DFT results

At the vdW-DF3-opt1 level, the (010) surface of InGaS2 in P21/m (11.0 Å film) shows an electron affinity of 3.82 eV.

At the HSE level, the (11-20) surface of In2Se in P-3m1 (8.1 Å film) (remark: doubtful) shows an electron affinity of 3.61 eV.

According to LDA, the (10-10) face of Ca2Pd in P-62m (slab thickness = 6.8 Å) has an electron affinity of 1.78 eV.

At the HSE level, the (001) face of LuVO3 perovskite (slab thickness = 5.1 Å) shows an electron affinity of 2.59 eV.

According to HSE, the (110) face of In2AsBi in I-42d (slab thickness = 9.2 Å) has an electron affinity of 3.79 eV.

According to r²SCAN, the (100) face of Sr2MnO3F in P4/nmm (slab thickness = 7.6 Å) (remark: not the ground state) has an electron affinity of 3.29 eV.

According to r²SCAN, the (100) face of ordered GaP0.6As0.4 in C2 (slab thickness = 17.5 Å) has an electron affinity of 3.64 eV.

According to r²SCAN, the (010) surface of CuIrS2 in P21/m (12.5 Å film) has an electron affinity of 4.91 eV.

According to MS1, the (100) face of SrAuP in Cmc2_1 (slab thickness = 12.0 Å) has an electron affinity of 3.52 eV.

According to GGA-PBEsol, the (010) face of Ga2Ge2O7 in C2/m (slab thickness = 4.3 Å) has an electron affinity of 4.52 eV.

According to r2SCAN+D3(BJ), a sheet of ZnAs2F12 in P-1 (1 layer) has an electron affinity of 5.65 eV.

At the GGA-PBEsol level, the (11-20) face of ordered In0.5Al0.5Te in R3m (slab thickness = 6.1 Å) shows an electron affinity of 4.17 eV.

According to HSE, the (110) face of Cu2SiS3 in Cmc2_1 (slab thickness = 10.9 Å) has an electron affinity of 3.50 eV.

At the r²SCAN level, the (100) face of Rb2PdH4 in P4_2/mnm (slab thickness = 8.7 Å) shows an electron affinity of 1.34 eV.

At the HISS+SOC level, the (110) face of Cs3IrH6 in Fm-3m (slab thickness = 12.7 Å) shows an electron affinity of 1.19 eV.

According to r²SCAN, the (001) face of CaO2 in Immm (slab thickness = 13.7 Å) has an electron affinity of 1.75 eV.

At the HSE level, a neutral Br vacancy (next to 1 Ca and 2 Pb) in a sheet of CaPb2Br6 (27-atom cell) (remark: doubtful) shows an electron affinity of 4.17 eV.

At the HSE06+D3(BJ) level, a nanosheet of ZrTi2Sn2S10 in C2/m (N = 2 layers) shows an electron affinity of 5.71 eV.

According to HSE, the (10-10) face of Ga3N2P in P31m (slab thickness = 5.1 Å) has an electron affinity of 4.09 eV.

At the GGA-PBEsol level, a (010) film of KCNS (about 13 Å thick, with O for the outermost S) shows an electron affinity of 1.44 eV.

At the r2SCAN+D4 level, the (100) face of LaAgOSe in P4/nmm (slab thickness = 4.1 Å) shows an electron affinity of 3.18 eV.

According to SCAN+rVV10, the (101) surface of LiBiF4 in I41/a (4.8 Å film) has an electron affinity of 1.99 eV.

At the r²SCAN level, a neutral P-on-Ag antisite in a sheet of Ag2CdP2S6 (33-atom cell) (remark: doubtful) shows an electron affinity of 4.08 eV.

At the r2SCAN+rVV10 level, a nanosheet of rhombohedral CrCl3 in R-3 (N = 2 layers) shows an electron affinity of 4.94 eV.

According to r2SCAN+D4, a sheet of As in P-3m1 (4 layers) has an electron affinity of 4.31 eV.

At the r²SCAN level, the (010) face of CaHOAt in C2/m (slab thickness = 6.2 Å) shows an electron affinity of 1.92 eV.

At the rVV10 level, a nanosheet of TlNbOBr4 in C2 (N = 2 layers) shows an electron affinity of 5.60 eV.

According to HISS, the (11-20) face of MnNiF6 in R-3 (slab thickness = 9.9 Å) has an electron affinity of 9.00 eV.

According to r2SCAN+D3(BJ)-ATM, the (11-20) face of Hf2N2Se in P6_3/mmc (slab thickness = 7.2 Å) has an electron affinity of 4.24 eV.

According to WC, the (11-20) face of SrCuAs in P6_3/mmc (slab thickness = 6.3 Å) has an electron affinity of 3.21 eV.

According to r2SCAN+rVV10, a nanosheet of In3Ga3SSe5 in Cm (N = 2 layers) (remark: doubtful) has an electron affinity of 4.17 eV.

According to HSE, the (010) surface of Ga3Al2NP4 in Cm (3.7 Å film) has an electron affinity of 3.27 eV.